Computed values

[rVV10] In5Ga3Te4Se4 [Cm], sheet, 1 layer: formation energy = -0.21 eV atom⁻¹
[MACE-MPA-0 (machine-learned potential)] Mn4MoV5 [P4/mmm]: formation energy = -0.25 eV atom⁻¹
[PBEsol] Ca6S5 [C2/m]: formation energy = -1.99 eV atom⁻¹
[PBEsol] Zr5O8 [R-3m]: formation energy = -3.06 eV atom⁻¹
[optB88-vdW] Mo3S2Se4 [Cm] (remark: doubtful: it includes the strain energy of another functional's geometry): formation energy = -0.79 eV atom⁻¹
[PBEsol] Ir6La2SrSi6 [Fmmm] (remark: doubtful: it relaxed to a cell whose proportions differ from the given one's by over 8%): formation energy = -1.02 eV atom⁻¹
[PBEsol] Ga4PBi2Sb [P-42m]: formation energy = -0.04 eV atom⁻¹
[HSE06] Ba8Sr6Ir [R-3] (remark: doubtful: it includes the strain energy of another functional's geometry): formation energy = -0.08 eV atom⁻¹
[rVV10] Al2Mg2S2Se3 [P-3m1], 2D form, 1 layer: formation energy = -1.17 eV atom⁻¹
[r2SCAN+D3(BJ)] AgSeO3 [P-1], 2D form, 1 layer: formation energy = -0.41 eV atom⁻¹
[LDA] WMoZrO8 [P3m1] (remark: doubtful: it includes the strain energy of another functional's geometry): formation energy = -2.66 eV atom⁻¹
[WC] PdTaTiHf [P4mm] (remark: doubtful: it includes the strain energy of another functional's geometry): formation energy = -0.33 eV atom⁻¹
[SCAN+rVV10] Rh3Pu [Pm-3m] (remark: doubtful: it includes the strain energy of another functional's geometry): formation energy = -0.18 eV atom⁻¹ [experiment: formation enthalpy -198 kJ/mol, or -0.513 eV/atom (298 K, Knudsen effusion mass spectrometry)]
[SevenNet-0 (machine-learned potential)] Ni4CoMnMg2N2 [I4/mmm] (remark: not the ground state): formation energy = -0.19 eV atom⁻¹
[PET-OMat-S (machine-learned potential)] Al3CuTi2 [P63/mmc]: formation energy = -0.39 eV atom⁻¹
[LDA] AlZr4 [I4/m] (remark: doubtful: it includes the strain energy of another functional's geometry): formation energy = -0.17 eV atom⁻¹
[r2SCAN] In3SnBi [C2/m] (remark: doubtful: it includes the strain energy of another functional's geometry): formation energy = 0.08 eV atom⁻¹
[BLYP] Mo2LaSi2C [P4/mmm] (remark: doubtful: it includes the strain energy of another functional's geometry): formation energy = -0.39 eV atom⁻¹
[PET-OMat-S (machine-learned potential)] PdNiPtSi2 [Pmc21]: formation energy = -0.49 eV atom⁻¹
[PET-OMat-S (machine-learned potential)] Pb5Se4Te [I4/mmm]: formation energy = -0.52 eV atom⁻¹
[BEEF-vdW] Pd2CoHf6 [Amm2] (remark: doubtful: it includes the strain energy of another functional's geometry): formation energy = -0.33 eV atom⁻¹
[PBEsol] SnTi4C2P [P-6m2]: formation energy = -0.98 eV atom⁻¹
[HSE06] NbTaRu2C3 [P-1]: formation energy = -0.23 eV atom⁻¹
[LDA] GaIn3TeSeS2 [Pm]: formation energy = -0.47 eV atom⁻¹
[r2SCAN+rVV10] Hg2CdS3 [Imm2]: formation energy = -0.45 eV atom⁻¹
[r2SCAN] antiperovskite SnSr3O: formation energy = -1.71 eV atom⁻¹
[PET-OMat-S (machine-learned potential)] PtSnSe [Pca21]: formation energy = -0.56 eV atom⁻¹
[r2SCAN+D3(BJ)] Ta2Pt3S2Se8 [C2/m]: formation energy = -0.62 eV atom⁻¹
[HSE06] Na3InP2 [P21/c] (remark: doubtful: it includes the strain energy of another functional's geometry): formation energy = -0.45 eV atom⁻¹
[BLYP] CdSn3Se4 [P4/mmm] (remark: doubtful: it includes the strain energy of another functional's geometry): formation energy = -0.42 eV atom⁻¹
[rMS-RPBEl] LaSi [Cmcm]: formation energy = -0.75 eV atom⁻¹ [experiment: LaSi (Pnma): formation enthalpy -130 kJ/mol (298 K)]
[PET-OMat-S+D3(BJ) (machine-learned potential)] InSbSe [Cm], 2D form, 1 layer: formation energy = -0.16 eV atom⁻¹